non-crystalline CaMgSi₂O₆, reaction Si-O + HF → Si-F + H-O of one molecule with one Si-O bond, for one 1.6 Å Si–O bond chosen for a low-energy transition state, attacked Si bonded to 4 O, leaving O bonded to 1 Si and 2 Ca at 94° and 134° to that bond by transition-state theory on r²SCAN+rVV10 (remark: not checked against measurements; a learned potential made the glass; other bonds change too; includes the molecule's move from another atom, where it may react more easily; rough, as the saddle's unstable mode wasn't resolved; the attacked bond doesn't fully break; no tunnelling or back reaction) => log10 of the pre-exponential factor in s⁻¹ at 25 °C, including the zero-point contribution 11.9, log10 of the pre-exponential factor in s⁻¹ at 400 °C, including the zero-point contribution 12.5, log10 of the pre-exponential factor in s⁻¹ at 900 °C, including the zero-point contribution 12.7